Relaxed structures from a DFT study of the ligand transfer F* + SiCl4 → Cl* + SiFCl3, which hands Cl to a top Zr atom (originally bonded to 6 F; already with 1 Cl in place of as many F) on β-ZrF4(100)

They can include metastable forms and reference structures, such as a clean host or a free molecule. Learned potentials proposed many of the starting structures, and made any amorphous part.

A slab (Cl5F127SiZr32), relaxed in r2SCAN+rVV10 with the first 54 atoms held:
165
Lattice="12.5928 0 0 3.1541 12.1914 0 0 0 30" pbc="T T F"
F 8.293 0.229 6.013
F 3.203 1.425 6
F 3.574 6.325 6.014
F 11.076 7.521 6
F 10.513 4.226 6.604
F 6.764 6.041 6.618
F 5.794 10.322 6.604
F 14.638 12.137 6.618
F 1.495 4.386 6.896
F 9.369 10.482 6.896
F 5.878 0.895 7.079
F 13.751 6.991 7.079
F 4.005 3.724 7.285
F 11.879 9.819 7.285
Zr 4.113 1.719 7.613
Zr 2.83 5.574 7.57
Zr 11.987 7.815 7.613
Zr 10.704 11.67 7.57
F 10.845 2.102 8.087
F 6.126 8.197 8.088
F 8.74 5.354 8.188
F 4.021 11.45 8.188
F 11.486 5.972 8.32
F 6.767 12.068 8.32
F 4.787 5.819 8.4
F 12.66 11.915 8.4
Zr 11.532 0.152 8.48
Zr 10.416 4.125 8.471
Zr 6.812 6.248 8.48
Zr 5.697 10.221 8.471
F 7.436 0.999 9.049
F 2.662 2.151 9
F 2.717 7.094 9.049
F 10.536 8.247 9.001
F 0.376 1.393 9.327
F 5.309 2.244 9.284
F 8.855 3.015 9.265
F 12.305 3.808 9.312
F 6.688 4.335 9.289
F 8.249 7.488 9.327
F 13.182 8.34 9.285
F 4.135 9.111 9.265
F 7.586 9.904 9.312
F 14.561 10.431 9.289
F 2.225 4.56 9.396
F 10.1 10.656 9.396
F 10.72 0.757 10.428
Zr 7.088 2.545 10.386
Zr 1.327 2.974 10.4
F 10.132 5.055 10.414
F 6.001 6.853 10.428
Zr 2.369 8.641 10.386
Zr 9.201 9.069 10.4
F 5.413 11.15 10.414
F 14.083 7.046 11.434
F 9.702 7.288 11.449
F 6.208 0.962 11.455
F 1.833 1.194 11.45
F 8.642 1.644 11.488
F 3.096 3.346 11.492
F 8.029 4.054 11.458
F 13.397 4.64 11.543
F 3.92 7.739 11.487
F 10.966 9.431 11.491
F 3.311 10.152 11.46
F 8.666 10.742 11.536
F 12.282 2.461 11.569
F 5.623 3.475 11.558
F 7.558 8.558 11.56
F 13.502 9.571 11.559
Zr 9.38 5.389 12.343
Zr 4.661 11.488 12.346
F 12.21 0.098 12.364
Zr 10.608 1.463 12.367
F 10.291 3.485 12.392
F 7.493 6.194 12.362
Zr 5.886 7.562 12.366
F 5.571 9.587 12.391
F 12.963 11.78 12.743
F 5.096 5.684 12.758
F 11.389 5.684 12.768
F 6.665 11.785 12.78
F 2.693 5.187 13.143
F 12.477 7.884 13.141
F 10.559 11.264 13.111
F 4.611 1.788 13.182
Zr 4.303 3.816 13.176
Zr 13.403 5.994 13.152
Zr 12.172 9.913 13.171
Zr 8.678 12.077 13.164
F 1.492 0.657 13.971
F 6.913 1.228 13.997
F 9.294 1.776 13.974
F 2.642 2.854 14.016
F 13.066 4.055 14.039
F 8.611 4.329 14.016
F 9.381 6.748 13.961
F 2.183 7.376 13.955
F 4.574 7.889 13.974
F 8.37 10.132 14.027
F 3.891 10.432 14.023
F 11.802 1.853 14.097
F 6.232 3.636 14.068
F 7.083 7.963 14.072
F 10.545 8.93 14.057
F 14.081 9.757 14.086
F 4.864 0.163 15.108
Zr 0.976 2.329 15.134
Zr 7.823 2.71 15.121
F 4.179 4.594 15.115
F 12.749 6.298 15.09
Zr 8.847 8.399 15.133
Zr 3.098 8.824 15.128
F 12.017 10.727 15.096
F 9.616 3.195 16.068
F 4.872 9.257 16.113
F 2.653 1.492 16.176
F 6.058 2.201 16.204
F 1.891 3.916 16.236
F 8.06 6.764 16.197
F 3.504 7.027 16.188
F 10.468 7.539 16.232
F 13.936 8.306 16.22
F 0.288 0.677 16.289
F 8.271 0.959 16.25
F 9.751 9.974 16.255
F 12.19 3.04 16.494
F 7.398 4.213 16.525
F 7.435 9.156 16.459
F 15.262 10.337 16.525
Zr 12.366 7.21 17.039
Zr 11.214 11.216 17.046
Zr 4.503 1.119 17.054
Zr 3.346 5.137 17.055
F 11.475 5.342 17.097
F 5.4 5.698 17.21
F 6.713 11.483 17.204
F 13.284 11.636 17.202
F 11.952 9.27 17.342
F 4.101 3.202 17.366
F 14.088 6.061 17.433
F 9.373 12.139 17.388
Zr 10.639 3.574 17.913
Zr 7.321 5.732 17.908
Zr 5.992 9.58 17.945
Zr 15.184 11.87 17.911
F 11.19 1.517 18.212
F 9.277 5.313 18.2
F 4.461 11.059 18.193
F 7.019 7.644 18.438
F 9.006 2.843 18.609
F 4.573 8.479 18.604
F 4.466 1.148 18.937
F 3.451 5.21 18.929
F 12.152 7.181 18.904
F 11.31 11.292 18.918
Cl 1.369 1.727 19.05
F 11.632 3.951 19.477
F 6.825 4.948 19.54
F 6.898 10.09 19.521
Cl 14.63 11.064 20.028
Si 1.714 1.672 21.108
Cl 3.046 3.121 21.475
Cl 5.578 12.045 21.554
Cl 12.552 2.016 22.02

A slab (Cl5F127SiZr32), relaxed in r2SCAN+rVV10 with the first 54 atoms held:
165
Lattice="12.5928 0 0 3.1541 12.1914 0 0 0 30" pbc="T T F"
F 8.293 0.229 6.013
F 3.203 1.425 6
F 3.574 6.325 6.014
F 11.076 7.521 6
F 10.513 4.226 6.604
F 6.764 6.041 6.618
F 5.794 10.322 6.604
F 14.638 12.137 6.618
F 1.495 4.386 6.896
F 9.369 10.482 6.896
F 5.878 0.895 7.079
F 13.751 6.991 7.079
F 4.005 3.724 7.285
F 11.879 9.819 7.285
Zr 4.113 1.719 7.613
Zr 2.83 5.574 7.57
Zr 11.987 7.815 7.613
Zr 10.704 11.67 7.57
F 10.845 2.102 8.087
F 6.126 8.197 8.088
F 8.74 5.354 8.188
F 4.021 11.45 8.188
F 11.486 5.972 8.32
F 6.767 12.068 8.32
F 4.787 5.819 8.4
F 12.66 11.915 8.4
Zr 11.532 0.152 8.48
Zr 10.416 4.125 8.471
Zr 6.812 6.248 8.48
Zr 5.697 10.221 8.471
F 7.436 0.999 9.049
F 2.662 2.151 9
F 2.717 7.094 9.049
F 10.536 8.247 9.001
F 0.376 1.393 9.327
F 5.309 2.244 9.284
F 8.855 3.015 9.265
F 12.305 3.808 9.312
F 6.688 4.335 9.289
F 8.249 7.488 9.327
F 13.182 8.34 9.285
F 4.135 9.111 9.265
F 7.586 9.904 9.312
F 14.561 10.431 9.289
F 2.225 4.56 9.396
F 10.1 10.656 9.396
F 10.72 0.757 10.428
Zr 7.088 2.545 10.386
Zr 1.327 2.974 10.4
F 10.132 5.055 10.414
F 6.001 6.853 10.428
Zr 2.369 8.641 10.386
Zr 9.201 9.069 10.4
F 5.413 11.15 10.414
F 14.082 7.046 11.434
F 9.703 7.288 11.448
F 6.208 0.962 11.455
F 1.833 1.194 11.45
F 8.642 1.644 11.488
F 3.096 3.346 11.492
F 8.029 4.054 11.458
F 13.397 4.64 11.544
F 3.92 7.738 11.487
F 10.966 9.432 11.491
F 3.311 10.152 11.46
F 8.665 10.742 11.536
F 12.282 2.46 11.569
F 5.623 3.475 11.558
F 7.559 8.558 11.56
F 13.502 9.571 11.559
Zr 9.381 5.389 12.343
Zr 4.661 11.488 12.346
F 12.21 0.098 12.364
Zr 10.608 1.463 12.367
F 10.291 3.485 12.393
F 7.493 6.195 12.362
Zr 5.886 7.562 12.366
F 5.571 9.587 12.39
F 12.963 11.78 12.743
F 5.096 5.684 12.758
F 11.389 5.684 12.768
F 6.664 11.784 12.781
F 2.693 5.187 13.142
F 12.477 7.884 13.142
F 10.559 11.264 13.112
F 4.61 1.788 13.181
Zr 4.302 3.816 13.175
Zr 13.404 5.994 13.152
Zr 12.172 9.913 13.171
Zr 8.678 12.076 13.164
F 1.491 0.658 13.971
F 6.913 1.229 13.995
F 9.294 1.776 13.974
F 2.642 2.854 14.016
F 13.066 4.055 14.039
F 8.61 4.329 14.015
F 9.381 6.748 13.961
F 2.183 7.375 13.955
F 4.574 7.889 13.974
F 8.369 10.132 14.028
F 3.892 10.433 14.024
F 11.802 1.853 14.097
F 6.231 3.635 14.068
F 7.083 7.963 14.072
F 10.545 8.929 14.057
F 14.082 9.757 14.086
F 4.866 0.164 15.107
Zr 0.975 2.33 15.135
Zr 7.823 2.711 15.121
F 4.179 4.594 15.115
F 12.749 6.299 15.091
Zr 8.847 8.398 15.133
Zr 3.098 8.824 15.128
F 12.018 10.726 15.096
F 9.616 3.195 16.067
F 4.872 9.255 16.114
F 8.271 0.958 16.249
F 2.653 1.493 16.176
F 6.058 2.201 16.204
F 1.891 3.916 16.237
F 8.06 6.764 16.197
F 3.504 7.027 16.187
F 10.467 7.539 16.232
F 13.935 8.307 16.221
F 0.288 0.678 16.29
F 9.75 9.975 16.254
F 12.19 3.04 16.493
F 7.399 4.215 16.523
F 7.436 9.154 16.462
F 15.263 10.338 16.525
Zr 12.366 7.21 17.039
Zr 11.214 11.216 17.046
Zr 4.503 1.118 17.053
Zr 3.347 5.137 17.055
F 11.475 5.342 17.099
F 5.401 5.701 17.207
F 6.713 11.482 17.197
F 13.283 11.633 17.204
F 11.952 9.269 17.343
F 4.102 3.203 17.366
F 14.089 6.061 17.434
F 9.371 12.139 17.388
Zr 10.637 3.575 17.912
Zr 7.32 5.732 17.909
Zr 5.993 9.582 17.945
Zr 15.184 11.87 17.911
F 11.188 1.517 18.21
F 9.276 5.314 18.199
F 4.463 11.063 18.192
F 7.019 7.644 18.442
F 9.003 2.843 18.605
F 4.573 8.483 18.607
F 4.46 1.146 18.935
F 3.457 5.214 18.928
F 12.154 7.182 18.905
F 11.307 11.293 18.919
Cl 1.366 1.732 19.053
F 11.624 3.953 19.48
F 6.825 4.929 19.531
F 6.896 10.104 19.518
Cl 14.634 11.063 20.028
Si 1.701 1.688 21.113
Cl 3.009 3.158 21.479
Cl 5.589 12.072 21.566
Cl 12.531 2.008 22.019

A slab (Cl5F127SiZr32), relaxed in r2SCAN+rVV10 with the first 54 atoms held:
165
Lattice="12.5928 0 0 3.1541 12.1914 0 0 0 30" pbc="T T F"
F 8.293 0.229 6.013
F 3.203 1.425 6
F 3.574 6.325 6.014
F 11.076 7.521 6
F 10.513 4.226 6.604
F 6.764 6.041 6.618
F 5.794 10.322 6.604
F 14.638 12.137 6.617
F 1.495 4.386 6.896
F 9.369 10.482 6.896
F 5.878 0.895 7.079
F 13.751 6.991 7.079
F 4.005 3.724 7.285
F 11.879 9.819 7.285
Zr 4.113 1.719 7.613
Zr 2.83 5.574 7.57
Zr 11.987 7.815 7.613
Zr 10.704 11.67 7.57
F 10.845 2.102 8.087
F 6.126 8.197 8.088
F 8.74 5.354 8.188
F 4.021 11.45 8.188
F 11.486 5.972 8.32
F 6.767 12.068 8.32
F 4.787 5.819 8.4
F 12.66 11.915 8.4
Zr 11.532 0.152 8.48
Zr 10.416 4.125 8.471
Zr 6.812 6.248 8.48
Zr 5.697 10.221 8.471
F 7.436 0.999 9.049
F 2.662 2.151 9
F 2.717 7.094 9.049
F 10.536 8.247 9.001
F 0.376 1.393 9.327
F 5.309 2.244 9.284
F 8.855 3.015 9.265
F 12.305 3.808 9.312
F 6.688 4.335 9.289
F 8.249 7.488 9.327
F 13.182 8.34 9.285
F 4.135 9.111 9.265
F 7.586 9.904 9.312
F 14.561 10.431 9.289
F 2.225 4.56 9.396
F 10.1 10.656 9.396
F 10.72 0.757 10.428
Zr 7.088 2.545 10.386
Zr 1.327 2.974 10.4
F 10.132 5.055 10.414
F 6.001 6.853 10.428
Zr 2.369 8.641 10.386
Zr 9.201 9.069 10.4
F 5.413 11.15 10.414
F 6.206 0.952 11.435
F 1.83 1.191 11.449
F 14.082 7.05 11.442
F 9.706 7.289 11.447
F 8.64 1.645 11.491
F 3.09 3.339 11.498
F 8.03 4.057 11.457
F 13.39 4.643 11.54
F 3.921 7.741 11.491
F 10.963 9.437 11.502
F 3.31 10.151 11.46
F 8.671 10.74 11.537
F 12.28 2.46 11.565
F 5.624 3.474 11.559
F 7.561 8.557 11.564
F 13.497 9.572 11.556
Zr 9.381 5.392 12.342
Zr 4.662 11.485 12.345
F 12.212 0.097 12.367
Zr 10.607 1.465 12.367
F 10.29 3.489 12.391
F 7.493 6.196 12.362
Zr 5.888 7.56 12.367
F 5.571 9.583 12.389
F 5.089 5.686 12.746
F 12.962 11.782 12.745
F 11.388 5.684 12.771
F 6.668 11.779 12.775
F 2.687 5.174 13.127
F 10.562 11.271 13.135
F 4.603 1.788 13.154
Zr 4.3 3.818 13.177
Zr 13.401 5.987 13.159
F 12.482 7.884 13.157
Zr 12.178 9.913 13.176
Zr 8.683 12.085 13.152
F 6.911 1.271 13.946
F 1.506 0.66 13.966
F 9.302 1.791 13.979
F 13.084 4.039 14.038
F 8.602 4.34 14.01
F 9.384 6.756 13.964
F 2.191 7.352 13.967
F 4.583 7.885 13.984
F 8.366 10.133 14.028
F 3.9 10.431 14.024
F 11.806 1.857 14.084
F 2.671 2.844 14.065
F 6.212 3.659 14.077
F 7.087 7.952 14.083
F 10.55 8.938 14.067
F 14.098 9.747 14.07
F 4.88 0.18 15.091
Zr 0.973 2.307 15.14
Zr 7.819 2.727 15.117
F 4.158 4.635 15.107
F 12.736 6.277 15.097
Zr 8.849 8.407 15.137
Zr 3.101 8.817 15.124
F 12.045 10.727 15.103
F 9.59 3.221 16.091
F 4.864 9.284 16.127
F 0.228 0.66 16.245
F 8.224 0.954 16.195
F 2.606 1.47 16.23
F 6.053 2.197 16.191
F 8.11 6.756 16.236
F 3.503 7.048 16.217
F 10.479 7.571 16.241
F 13.923 8.296 16.196
F 1.87 3.898 16.263
F 9.747 10.009 16.251
F 12.155 3.035 16.476
F 7.356 4.221 16.519
F 7.442 9.128 16.473
F 15.234 10.321 16.515
Zr 4.492 1.116 17.037
Zr 12.365 7.217 17.046
Zr 11.216 11.241 17.042
Zr 3.336 5.135 17.051
F 11.446 5.361 17.147
F 6.734 11.45 17.107
F 5.391 5.711 17.202
F 13.276 11.821 17.174
F 4.112 3.206 17.327
F 11.978 9.311 17.33
F 14.079 6.06 17.433
F 9.365 12.164 17.441
Zr 10.701 3.516 17.94
Zr 7.3 5.733 17.909
Zr 5.999 9.628 17.95
Zr 15.171 11.82 17.916
F 9.211 5.116 18.238
F 4.506 11.239 18.207
F 11.665 1.542 18.444
F 6.948 7.647 18.444
F 9.197 2.499 18.534
F 4.519 8.639 18.64
F 4.247 1.121 18.897
F 3.46 5.196 18.919
F 12.175 7.24 18.912
F 11.352 11.321 18.909
F 11.572 4.028 19.529
F 6.784 4.918 19.518
F 6.921 10.166 19.499
Cl 14.529 10.758 19.878
Cl 6.828 1.629 20.72
Cl 10.034 1.75 21.573
Si 8.202 1.049 22.085
Cl 11.414 11.224 22.196
Cl 7.695 1.81 23.889

A slab (Cl2F126Zr32), relaxed in r2SCAN+rVV10 with the first 54 atoms held:
160
Lattice="12.5928 0 0 3.1541 12.1914 0 0 0 30" pbc="T T F"
F 8.293 0.229 6.014
F 3.203 1.425 6
F 3.574 6.325 6.014
F 11.076 7.521 6
F 10.513 4.226 6.604
F 6.764 6.041 6.618
F 5.794 10.322 6.604
F 14.638 12.137 6.618
F 1.495 4.386 6.896
F 9.369 10.482 6.896
F 5.878 0.895 7.079
F 13.751 6.991 7.079
F 4.005 3.724 7.285
F 11.879 9.819 7.285
Zr 4.113 1.719 7.613
Zr 2.83 5.574 7.57
Zr 11.987 7.815 7.613
Zr 10.704 11.67 7.57
F 10.845 2.102 8.087
F 6.126 8.197 8.088
F 8.74 5.354 8.188
F 4.021 11.45 8.188
F 11.486 5.972 8.32
F 6.767 12.068 8.32
F 4.787 5.819 8.4
F 12.66 11.915 8.4
Zr 11.532 0.152 8.48
Zr 10.416 4.125 8.471
Zr 6.812 6.248 8.48
Zr 5.697 10.221 8.471
F 7.436 0.999 9.049
F 2.662 2.151 9
F 2.717 7.094 9.049
F 10.536 8.247 9.001
F 0.376 1.393 9.327
F 5.309 2.244 9.284
F 8.855 3.015 9.265
F 12.305 3.808 9.312
F 6.688 4.335 9.289
F 8.249 7.488 9.327
F 13.182 8.34 9.285
F 4.135 9.111 9.265
F 7.586 9.904 9.312
F 14.561 10.431 9.289
F 2.225 4.56 9.396
F 10.1 10.656 9.396
F 10.72 0.757 10.428
Zr 7.088 2.545 10.386
Zr 1.327 2.974 10.4
F 10.132 5.055 10.414
F 6.001 6.853 10.428
Zr 2.369 8.641 10.386
Zr 9.201 9.069 10.4
F 5.413 11.15 10.414
F 6.212 0.95 11.435
F 1.832 1.196 11.44
F 8.635 1.645 11.51
F 12.27 2.468 11.535
F 3.091 3.34 11.501
F 5.62 3.483 11.542
F 8.026 4.052 11.476
F 13.4 4.658 11.537
F 14.083 7.069 11.467
F 9.706 7.281 11.452
F 3.926 7.731 11.478
F 10.966 9.425 11.493
F 3.313 10.137 11.466
F 8.666 10.735 11.536
F 7.567 8.55 11.57
F 13.493 9.581 11.558
F 12.212 0.089 12.334
Zr 4.661 11.487 12.339
Zr 10.609 1.465 12.361
F 10.286 3.489 12.382
Zr 9.386 5.389 12.351
F 7.499 6.191 12.379
Zr 5.886 7.564 12.371
F 5.578 9.586 12.384
F 5.11 5.686 12.757
F 11.393 5.683 12.794
F 6.671 11.78 12.76
F 12.96 11.794 12.782
F 4.618 1.79 13.138
F 2.71 5.199 13.115
F 10.556 11.259 13.115
Zr 8.677 12.077 13.148
Zr 4.305 3.824 13.164
Zr 13.412 5.993 13.179
F 12.482 7.883 13.191
Zr 12.174 9.907 13.174
F 1.521 0.679 13.934
F 6.929 1.244 13.957
F 9.339 1.821 14.036
F 11.838 1.884 13.992
F 6.23 3.628 14.049
F 13.129 4.054 13.993
F 9.376 6.736 13.978
F 2.166 7.35 14.035
F 4.555 7.899 13.958
F 10.519 8.916 14.041
F 3.914 10.452 14.025
F 2.7 2.855 14.071
F 8.656 4.312 14.072
F 7.085 7.955 14.098
F 14.105 9.759 14.077
F 8.362 10.142 14.053
F 4.857 0.2 15.074
Zr 0.983 2.32 15.117
Zr 7.798 2.702 15.115
F 4.182 4.646 15.098
Zr 8.852 8.398 15.148
F 12 10.658 15.094
F 12.733 6.252 15.156
Zr 3.112 8.858 15.157
F 12.682 0.698 16.093
F 4.93 9.244 16.081
F 8.254 0.898 16.2
F 2.575 1.444 16.21
F 6.082 2.169 16.217
F 12.013 3.14 16.198
F 1.841 3.919 16.249
F 8.145 6.754 16.248
F 3.508 7.065 16.217
F 10.531 7.473 16.247
F 13.918 8.373 16.248
F 9.762 9.937 16.274
F 9.428 3.135 16.391
F 7.262 4.277 16.415
F 7.453 9.118 16.507
F 2.778 10.359 16.548
Zr 4.474 1.104 17.032
Zr 3.338 5.134 17.035
Zr 12.413 7.252 17.085
Zr 11.225 11.205 17.055
F 6.717 11.455 17.106
F 13.305 11.457 17.123
F 5.372 5.73 17.233
F 4.099 3.188 17.268
F 14.133 6.104 17.445
F 11.899 9.261 17.422
F 9.345 12.119 17.385
F 11.66 5.286 17.453
F 10.546 1.451 17.942
Zr 10.823 3.482 17.903
Zr 7.296 5.72 17.877
Zr 5.951 9.643 17.942
Zr 15.156 12.014 17.891
F 9.203 4.978 18.115
F 4.471 11.238 18.169
F 6.933 7.607 18.449
F 4.49 8.615 18.611
Cl 13.095 2.075 18.706
F 4.332 1.127 18.898
F 3.451 5.122 18.905
F 11.345 11.438 18.913
F 12.282 7.267 18.96
F 6.855 4.803 19.457
F 6.907 10.128 19.491
F 10.643 3.569 19.766
Cl 14.565 11.179 19.975

A slab (Cl5F127SiZr32), relaxed in r2SCAN+rVV10 with the first 54 atoms held:
165
Lattice="12.5928 0 0 3.1541 12.1914 0 0 0 30" pbc="T T F"
F 8.293 0.229 6.013
F 3.203 1.425 6
F 3.574 6.325 6.014
F 11.076 7.521 6
F 10.513 4.226 6.604
F 6.764 6.041 6.618
F 5.794 10.322 6.604
F 14.638 12.137 6.618
F 1.495 4.386 6.896
F 9.369 10.482 6.896
F 5.878 0.895 7.079
F 13.751 6.991 7.079
F 4.005 3.724 7.285
F 11.879 9.819 7.285
Zr 4.113 1.719 7.613
Zr 2.83 5.574 7.57
Zr 11.987 7.815 7.613
Zr 10.704 11.67 7.57
F 10.845 2.102 8.087
F 6.126 8.197 8.088
F 8.74 5.354 8.188
F 4.021 11.45 8.188
F 11.486 5.972 8.32
F 6.767 12.068 8.32
F 4.787 5.819 8.4
F 12.66 11.915 8.4
Zr 11.532 0.152 8.48
Zr 10.416 4.125 8.471
Zr 6.812 6.248 8.48
Zr 5.697 10.221 8.471
F 7.436 0.999 9.049
F 2.662 2.151 9
F 2.717 7.094 9.049
F 10.536 8.247 9.001
F 0.376 1.393 9.327
F 5.309 2.244 9.284
F 8.855 3.015 9.265
F 12.305 3.808 9.312
F 6.688 4.335 9.289
F 8.249 7.488 9.327
F 13.182 8.34 9.285
F 4.135 9.111 9.265
F 7.586 9.904 9.312
F 14.561 10.431 9.289
F 2.225 4.56 9.396
F 10.1 10.656 9.396
F 10.72 0.757 10.428
Zr 7.088 2.545 10.386
Zr 1.327 2.974 10.4
F 10.132 5.055 10.414
F 6.001 6.853 10.428
Zr 2.369 8.641 10.386
Zr 9.201 9.069 10.4
F 5.413 11.15 10.414
F 6.198 0.952 11.433
F 1.832 1.195 11.439
F 9.711 7.282 11.449
F 8.637 1.644 11.505
F 3.096 3.345 11.49
F 5.617 3.471 11.548
F 8.025 4.052 11.477
F 14.084 7.054 11.45
F 3.922 7.739 11.48
F 10.962 9.441 11.492
F 13.492 9.584 11.543
F 3.307 10.152 11.462
F 8.667 10.739 11.535
F 12.276 2.459 11.55
F 13.401 4.637 11.562
F 7.573 8.547 11.572
Zr 9.387 5.392 12.346
Zr 4.661 11.486 12.339
F 12.206 0.097 12.372
Zr 10.61 1.468 12.366
F 10.288 3.489 12.375
F 7.498 6.188 12.381
Zr 5.887 7.562 12.371
F 5.579 9.582 12.367
F 5.096 5.681 12.743
F 11.392 5.679 12.787
F 6.667 11.779 12.77
F 12.951 11.798 12.766
F 2.701 5.198 13.132
F 12.477 7.885 13.146
F 10.555 11.262 13.143
Zr 8.676 12.076 13.149
F 4.603 1.791 13.175
Zr 4.294 3.821 13.163
Zr 13.407 6 13.176
Zr 12.184 9.911 13.167
F 1.511 0.677 13.937
F 6.922 1.271 13.911
F 9.331 1.822 14.02
F 11.821 1.913 14.049
F 2.646 2.864 14.028
F 6.232 3.658 14.034
F 9.389 6.745 13.969
F 2.165 7.367 14.001
F 4.567 7.885 13.957
F 10.534 8.919 14.028
F 14.114 9.756 14.045
F 8.358 10.127 14.028
F 3.938 10.438 14.019
F 13.089 4.082 14.077
F 8.664 4.319 14.068
F 7.09 7.955 14.092
F 4.899 0.164 15.091
Zr 0.986 2.306 15.134
Zr 7.779 2.706 15.087
F 4.175 4.602 15.11
F 12.724 6.32 15.129
Zr 8.867 8.412 15.129
Zr 3.115 8.852 15.147
F 12.039 10.646 15.1
F 12.749 0.678 16.13
F 4.918 9.191 16.104
F 8.216 0.914 16.158
F 2.634 1.45 16.164
F 6.049 2.182 16.181
F 8.132 6.74 16.207
F 3.464 7.025 16.184
F 10.513 7.543 16.245
F 13.926 8.369 16.25
F 9.784 9.978 16.244
F 1.866 3.888 16.273
F 9.423 3.113 16.357
F 7.279 4.267 16.413
F 12.123 3.071 16.459
F 7.475 9.113 16.498
F 2.74 10.38 16.461
Zr 3.333 5.128 17.047
Zr 11.267 11.232 17.048
Zr 4.487 1.088 17.057
Zr 12.399 7.264 17.066
F 13.305 11.649 17.094
F 11.525 5.332 17.211
F 5.375 5.782 17.187
F 6.735 11.448 17.165
F 4.109 3.196 17.327
F 14.087 6.071 17.442
F 11.938 9.293 17.449
F 9.377 12.138 17.404
Zr 7.28 5.733 17.84
Zr 10.74 3.578 17.904
Zr 15.248 11.949 17.938
Zr 6.004 9.552 17.961
F 10.846 1.546 18.104
F 9.213 5.075 18.156
F 4.472 10.934 18.15
F 7.124 7.6 18.497
F 4.665 8.342 18.595
F 4.403 1.138 18.928
F 3.474 5.195 18.913
F 12.169 7.182 18.93
F 11.385 11.517 18.908
Cl 0.91 1.443 18.999
F 8.919 2.783 19.223
F 6.792 4.726 19.364
F 6.914 10.088 19.524
F 11.369 3.908 19.641
Cl 14.479 10.66 19.738
Cl 6.738 1.785 20.84
Si 8.593 2.509 20.806
Cl 9.963 1.196 21.427
Cl 8.79 4.265 21.748
